crystal & space group & system & method & workfunction [eV] \\
\hline
AlGa₃Pt₄Sr₂ & P-4m2 & (101) face, terminated by PtGa over PtGa and PtGa & r2SCAN & 4.6 \\
GeSiTi₂V₂ & P4mm & (001) face, terminated by Ti over Si & r2SCAN & 3.3 \\
niobium trisulphide-HP & - & (100) face, terminated by half a layer of S over S & r2SCAN+rVV10 & 4.7 \\
Ba₃Nb₁₆O₂₃ & Cmmm & (100) face, terminated by Nb₇O₈ over Nb₇O₈ & r2SCAN & 3.0 \\
Nb₂S & P4/nmm & (001) face, terminated by S over Nb & r2SCAN+rVV10 & 4.2 \\
MnSi₂Ti & Pbam & (010) face, terminated by half a layer of Mn over 2 Ti & r2SCAN & 3.8 \\
orthorhombic Ni₃Sb & - & (001) face, terminated by NiSb over 2 Ni & r2SCAN & 4.7 \\
Al₃Fe₂ & I4/mmm & (101) face, terminated by half a layer of Al over Al and Fe & r2SCAN & 4.1 \\
NbPRh & Pnma & (100) face, terminated by Nb over Rh & r2SCAN & 3.6 \\
Al₁₆Ru₇Sc₆ & Fm-3m & (111) face, terminated by 3 Sc over 3 Al & r2SCAN & 3.0 \\
B₂Ir₅Mg₂Si & P4/mbm & (100) face, terminated by B over Ir & r2SCAN & 5.3 \\
N₅Nb₄ & I4/m & (001) face, terminated by N5Nb4 over N5Nb4 & r2SCAN & 3.2 \\
Ca₃MgSr₄ & P4/mmm & (101) face, terminated by half a layer of Mg over Sr & r2SCAN & 2.8 \\
NiSi₃Sr & I4mm & (101) face, terminated by Si over Ni & r2SCAN & 5.0 \\
CdCu₂SSe₃Sn & Cm & (110) face, terminated by half a layer of Se over Cu & r2SCAN & 5.5 \\
MnMoNb₆ & I4/mmm & (101) face, terminated by Nb over Mo & r2SCAN & 4.0 \\
CaCr2Al20 & Fd-3m & (110) surface, ending in 2 Al over 2 Al (out of 5 Al) and CaCrAl5 & r2SCAN & 4.1 \\
MgCu4In & F-43m & (110) surface, ending in MgCu2In over 2 Cu & r2SCAN & 4.1 \\
LaAuGe & P63mc & (10-10) surface, ending in half a plane of La over AuGe & r2SCAN & 1.9 \\
TbIr2Si2 & I4/mmm & (101) surface, ending in Si over Ir & r2SCAN & 4.8 \\
CaAg4Sb2 & R-3m & (10-11) surface, ending in half a plane of Ca over Ag & r2SCAN & 3.6 \\
Mn₂Se₆Ta & C2/m & (20-1) face, terminated by 2 Se over Se & r2SCAN+rVV10 & 5.2 \\
Ba₂CoGa₆Rh & R-3m & (01-12) face, terminated by 2 Ga over CoRh & r2SCAN & 4.5 \\
Ba₃In₄Pt₄ & Immm & (001) face, terminated by BaPt₂ over Ba & r2SCAN & 3.1 \\
Au₂La & P6/mmm & (0001) face, terminated by half a layer of Au over La & r2SCAN & 3.9 \\
Ta3W & Cmcm & (110) surface, ending in 2 Ta over TaW & r2SCAN & 3.9 \\
CuMnO3F & Imma & (011) surface, ending in F over O & r2SCAN & 7.9 \\
ScRhGa2 & Cmcm & (001) surface, ending in Ga over ScRh & r2SCAN & 4.4 \\
damiaoite (In₂Pt) & - & (100) face, terminated by Pt over 2 In & r2SCAN & 4.6 \\
type-I clathrate Ba₄Cu₃Ge₂₀ & - & (100) face, terminated by half a layer of Ge over 6 Ge & r2SCAN & 4.7 \\
FeCo2Al3 & P4/mmm & (001) surface, ending in Al over Co, Al and Co & r2SCAN & 4.0 \\
Bi₂Pd₂Sr & P2₁/m & (001) face, terminated by half a layer of Sr over Bi & r2SCAN+rVV10 & 2.4 \\